DFT results

a-Al2O3 (7.2 OH/nm²), C atom (bonded to 3 H and C; one of 8 alike) of intact adsorbed Hf(NEt2)4, coverage 0.45 per nm² by PBEsol ΔSCF on r2SCAN+rVV10 geometries (remark: its lab check passed, but had no case like this; one small patch, and a learned potential made the glass; the surface is metastable, as it has a lower form; at best metastable, as a reacted form is lower) -> E_B(C 1s) (adsorbate-free surface E_vac = 0, calibrated to one experimental line) 289.08 eV